Simulation summary

CrMo2VO6 [R3, no. 146] by r²SCAN (remark: doubtful: the cells may be in different spin or electronic states, so their differences needn't come from the stated change) → cell parameter a 4.644 Å, unit-cell edge length c 15.71 Å, mass density 6.637 g/cc, mean distance to the closest neighbouring atom 1.981 Å
In2Al2P3As [P-4m2] by GFN1-xTB (tight binding) → lowest Γ-point phonon frequency excluding acoustic modes (imaginary reported as negative) 30.71 cm⁻¹